Cd1 Pt3 (Cmmm)
functional: r2SCAN
mean on site force constant (Pt): 151 N/m
mean on site force constant (Cd): 148 N/m

O9 Sb3 Y1 (P2₁/m)
functional: r2SCAN
mean on site force constant (Y): 216 N/m
mean on site force constant (Sb): 576 N/m
mean on site force constant (O): 243 N/m

A15 Zr₃Au
functional: r2SCAN
mean on site force constant (Zr): 120 N/m
mean on site force constant (Au): 96 N/m

Li₂Mn(SO₄)₂ (lithium manganese sulfate) (P2₁/c)
functional: r2SCAN+U
mean on site force constant (Li): 62 N/m
mean on site force constant (Mn): 134 N/m
mean on site force constant (S): 1263 N/m
mean on site force constant (O): 368 N/m

Co1 Fe1 P1 (Pnma)
functional: r2SCAN
mean on site force constant (Fe): 144 N/m
mean on site force constant (Co): 266 N/m
mean on site force constant (P): 254 N/m

Ba2 Eu1 Nb1 O6 (C2/c)
functional: r2SCAN
mean on site force constant (Ba): 87 N/m
mean on site force constant (Eu): 235 N/m
mean on site force constant (Nb): 395 N/m
mean on site force constant (O): 142 N/m

SrMg2CrN4 (Pmn21)
functional: r2SCAN
mean on site force constant (Sr): 131 N/m
mean on site force constant (Mg): 156 N/m
mean on site force constant (Cr): 699 N/m
mean on site force constant (N): 253 N/m

Ru2HfSi (Fm-3m)
functional: r2SCAN
mean on site force constant (Ru): 246 N/m
mean on site force constant (Hf): 293 N/m
mean on site force constant (Si): 119 N/m

Cr1 Fe1 Ir1 O6 (P3̄1c)
functional: r2SCAN+U
mean on site force constant (Fe): 146 N/m
mean on site force constant (Cr): 289 N/m
mean on site force constant (Ir): 630 N/m
mean on site force constant (O): 219 N/m

hexagonal MnPtGa
functional: r2SCAN
mean on site force constant (Mn): 95 N/m
mean on site force constant (Pt): 139 N/m
mean on site force constant (Ga): 135 N/m

calcium ferrite-type CaAl2O4 (Pnma)
functional: r2SCAN
mean on site force constant (Ca): 206 N/m
mean on site force constant (Al): 304 N/m
mean on site force constant (O): 250 N/m

alpha-BP₃N₆
functional: r2SCAN
mean on site force constant (B): 410 N/m
mean on site force constant (P): 805 N/m
mean on site force constant (N): 511 N/m

Fe3 Pd5 (Cmmm)
functional: r2SCAN
mean on site force constant (Fe): 94 N/m
mean on site force constant (Pd): 151 N/m

Ba2 F2 O9 Ti4 (C2/m)
functional: r2SCAN
mean on site force constant (Ba): 114 N/m
mean on site force constant (Ti): 352 N/m
mean on site force constant (O): 201 N/m
mean on site force constant (F): 85 N/m

Ca1 O8 Zn7 (P3m1)
functional: r2SCAN
mean on site force constant (Ca): 197 N/m
mean on site force constant (Zn): 170 N/m
mean on site force constant (O): 193 N/m

HgCr₂S₄ (mercury chromium sulfide) (Fd3̄m)
functional: r2SCAN
mean on site force constant (Hg): 79 N/m
mean on site force constant (Cr): 189 N/m
mean on site force constant (S): 150 N/m

C₆H₆CuN₂O₄ (C2/c)
functional: r2SCAN+rVV10
mean on site force constant (Cu): 196 N/m
mean on site force constant (C): 850 N/m
mean on site force constant (O): 409 N/m
mean on site force constant (N): 660 N/m
mean on site force constant (H): 228 N/m

Al1 B6 Bi1 O18 Sr6 (R3̄)
functional: r2SCAN
mean on site force constant (Sr): 116 N/m
mean on site force constant (Bi): 198 N/m
mean on site force constant (Al): 285 N/m
mean on site force constant (B): 618 N/m
mean on site force constant (O): 301 N/m

antiperovskite Co₃ZnC
functional: r2SCAN
mean on site force constant (Co): 181 N/m
mean on site force constant (Zn): 95 N/m
mean on site force constant (C): 298 N/m

TeSO4 (Cc)
functional: r2SCAN
mean on site force constant (Te): 355 N/m
mean on site force constant (S): 637 N/m
mean on site force constant (O): 244 N/m

Ca2SnBr6 (P-31m)
functional: r2SCAN+rVV10
mean on site force constant (Ca): 82 N/m
mean on site force constant (Sn): 65 N/m
mean on site force constant (Br): 49 N/m

Sm3AgSiS7 (P63)
functional: r2SCAN
mean on site force constant (Ag): 113 N/m
mean on site force constant (Sm): 109 N/m
mean on site force constant (Si): 305 N/m
mean on site force constant (S): 133 N/m

MnB (Cmcm)
functional: r2SCAN
mean on site force constant (Mn): 256 N/m
mean on site force constant (B): 228 N/m

Cr3C2 (Pnma)
functional: r2SCAN
mean on site force constant (Cr): 257 N/m
mean on site force constant (C): 213 N/m

GeSe (germanium selenide) (R3̄m)
functional: r2SCAN+rVV10
mean on site force constant (Ge): 100 N/m
mean on site force constant (Se): 100 N/m

BaAgAuSiTe4 (C2)
functional: r2SCAN+rVV10
mean on site force constant (Ag): 50 N/m
mean on site force constant (Ba): 46 N/m
mean on site force constant (Au): 80 N/m
mean on site force constant (Si): 182 N/m
mean on site force constant (Te): 103 N/m

SrZnOS (strontium zinc oxysulfide) (Cmc2₁)
functional: r2SCAN
mean on site force constant (Sr): 107 N/m
mean on site force constant (Zn): 139 N/m
mean on site force constant (O): 166 N/m
mean on site force constant (S): 102 N/m

LiMg2ReN4 (Pmn21)
functional: r2SCAN
mean on site force constant (Li): 51 N/m
mean on site force constant (Mg): 166 N/m
mean on site force constant (Re): 968 N/m
mean on site force constant (N): 306 N/m

Au1 Cu1 F6 (P2₁/c)
functional: r2SCAN
mean on site force constant (Cu): 308 N/m
mean on site force constant (Au): 473 N/m
mean on site force constant (F): 106 N/m

TiMo2AlC2 (P63/mmc)
functional: r2SCAN
mean on site force constant (Ti): 285 N/m
mean on site force constant (Mo): 262 N/m
mean on site force constant (Al): 111 N/m
mean on site force constant (C): 280 N/m

As1 Ba1 F1 Mg1 (P4/nmm)
functional: r2SCAN
mean on site force constant (Ba): 84 N/m
mean on site force constant (Mg): 94 N/m
mean on site force constant (As): 99 N/m
mean on site force constant (F): 56 N/m

Ag1 Mn1 Se4 Sn1 (Imma)
functional: r2SCAN
mean on site force constant (Ag): 59 N/m
mean on site force constant (Mn): 100 N/m
mean on site force constant (Sn): 121 N/m
mean on site force constant (Se): 98 N/m